First-principles data

## HfO2 (Pca21), W on Hf's site, net spin 0 μB at charge -4 and 1 μB at charge -5
hybrid DFT (HSE06) results
remark: one charge is never the lowest (negative U); an unsure charge correction; such energies were too low in their lab check
vertical photoionisation energy for electron release from charge state -5: 1.22 eV
vertical emission energy for radiative hole capture at charge state -5: 4.87 eV